{"formula": "HfZrMo", "case": "(100)-oriented slab, about 8 Å thick", "xc": "DFT-r2SCAN", "work function [eV]": 3.3}